Computed values

(001)-oriented anatase TiO2 after surface hydroxylation (4.7 × 10¹⁴ terminal OH groups/cm²), surface Ti atom (bonded to 6 O; 1.4 Å below the adsorbate-free surface's top heavy atom) beside reacted XeF2 (split into Xe (with no bond to the surface) and 2 × F (on Ti)), at a coverage of 0.78/nm² by r2SCAN+rVV10 (remark: the real surface's full reconstruction is left out; other products may be lower) -> shortest Ti–O bond length 1.82 Å, longest Ti–O bond length 2.21 Å